DFT-r2SCAN run on monoclinic HfO2 (space group P21/c), N on O's site next to a vacancy of O, charge -1, on the O site with 4 Hf at 2.14 to 2.25 Å, atom: Hf with 5 O at 2.06 to 2.23 Å and 1 N at 2.14 Å, 2.1 Å from the defect finished: ground-state q_Bader(Hf) = 2.36 e, change in Hf Bader charge relative to the perfect crystal = -0.29 e